Simulation summary

Calculations on Au4 Hf1 Zr1 in P4/mmm (spin-restricted) with DFT-r2SCAN yield a formation enthalpy of -0.61 eV atom⁻¹.
Calculations on Bi1 Cs3 Sr1 Te3 Zr1 in P21 with DFT-HSE06 yield a calculated minimum direct band gap of 2.07 eV.
With Boltzmann equation in the hybrid HSE06, we obtain for Ge3 I1 P1 Sn2 in Fdd2 (temperature: 300) (remark: k-mesh untested) a mean phonon thermal conductivity at 300 K from Boltzmann transport with the HSE06 hybrid functional of 1.13 W/m·K, a phonon thermal conductivity κph in the direction where it is lowest, from the Boltzmann equation with HSE06 at 300 K of 0.78 W/m·K and a κL,max/κL,min at 300 K (HSE06, BTE) of 1.81.
Calculations on LaIrPt2Si in P4mm with DFT-r2SCAN yield a mean atomic volume of 18.5 Å^3/atom.
Calculations on GaGe2P in I-42d with DFT-HSE06 yield a calculated minimum direct band gap of 1.20 eV.
With r2SCAN+U, we obtain for F4 Fe1 Ni1 in Cmmm a formation enthalpy of -2.41 eV atom⁻¹.
With DFT-r2SCAN, we obtain for H6 K2 Sn1 in Fm-3m a net spin moment of 0.00 μB per atom.
With r2SCAN+rVV10, we obtain for Cd7 In3 Rb3 Sb13 Tl1 in Cm a formation enthalpy of -0.25 eV atom⁻¹.
Calculations on Al4 La1 Na1 Si4 in P-3m1 with DFT-PBEsol yield a calculated density of 2.98 g/cm3, an E_hull (compound itself excluded from the hull) of 41 meV atom⁻¹ and an electronic DOS g(EF) of 0.21 per eV per atom.
Calculations on Nb1 O6 Ti1 Zn2 in R-3 with DFT-r2SCAN yield a mean atomic volume of 12.8 Å^3/atom.
With r2SCAN+U, we obtain for Ni2 O4 Zn1 in I41/amd a mean atomic volume of 9.9 Å^3/atom.
With r2SCAN+rVV10, we obtain for BiHfSbO4S in P21/c a net spin moment of 0.00 μB per atom.